1. trirutile MgSb$_2$O$_6$: r²SCAN mean energy of the longitudinal polar phonons 78 meV
2. Pt$_2$TlSe$_3$ [P-3m1]: r²SCAN per-axis rms displacement of Tl atoms from equilibrium at 298 K 0.138 Å, per-axis rms displacement of Pt atoms from equilibrium at 298 K 0.102 Å, per-axis rms displacement of Se atoms from equilibrium at 298 K 0.108 Å
3. In$_3$Pt$_2$ [P-3m1]: PBEsol + SOC electron-phonon coupling parameter λ$_{ep}$ 0.21, percentage of the electron-phonon coupling constant λ from the three lowest branches 35 %, superconducting transition temperature 0.00 K, anisotropic superconducting transition temperature 0.00 K, electronic heat capacity coefficient renormalised by electron-phonon coupling 2.9 mJ/(K² mol of formula units), Fermi-level density of states g(E$_F$) summed over spin 0.20 per eV per atom
4. Al$_5$Y$_3$S$_{12}$ [Ia-3d]: r²SCAN per-axis rms displacement of Y atoms from equilibrium at 298 K 0.088 Å, per-axis rms displacement of Al atoms from equilibrium at 298 K 0.084 Å, per-axis rms displacement of S atoms from equilibrium at 298 K 0.085 Å
5. 2H-WS$_2$ [P6$_3$/mmc], electrons in the conduction band: r²SCAN + SOC (remark: The undoped crystal's own electrons and holes change the coefficient by 10 μV/K or more up to 10¹⁸ per cm³ at 900 K, and the second set's often at heavier doping and lower temperature too. Those values hang on the gap, and on giving electrons and holes the same relaxation time. r2SCAN usually makes a gap too narrow. HSE06 gives these bands a gap of 1.51 eV) largest ratio of power factor to scattering time at 300 K with a thermopower of at least 100 μV/K in magnitude 22 ×10¹⁰ W/(m K² s)
6. W$_3$CrS$_8$ [P-6m2]: r²SCAN+rVV10 shortest Cr–S distance 2.33 Å, shortest W–S distance 2.40 Å
7. Ca$_3$Si$_8$P$_{14}$ [P2$_1$/c]: r²SCAN hole Fröhlich coupling constant 0.519, polaron binding energy E$_p$ (holes) 15 meV, effective mass of the hole polaron 0.55 m_e, mean energy of the longitudinal polar phonons 28 meV
8. BaAu2SiS4 [I222], at 600 K: r²SCAN+rVV10 single-grain lattice thermal conductivity κ$_l$ (a axis, 100 nm grain) 1.1 W/(m K), single-grain lattice thermal conductivity κ$_l$ (b axis, 100 nm grain) 0.35 W/(m K), grain-interior phonon thermal conductivity parallel to c at 100 nm grain size 0.59 W/(m K)